DFT results

According to HSE, HfNb5Pd2 [Immm] ((100) plane strained biaxially by -1%) has a density of states within about 0.2 eV of the Fermi level of 0.775 states/eV per atom, an energy relative to the unstrained cell of 1.130 meV/atom and a mean in-plane stress, positive in tension of -0.841 GPa.